Simulation summary

| crystal | symmetry | theory | D(E) averaged from about 0.4 eV below to about 0.4 eV above E$_F$ [states/eV per atom] |
|---|---|---|---|
| Mg$_2$RhAl$_3$ | P6$_3$/mmc, No. 194 | DFT-PBEsol | 0.382 |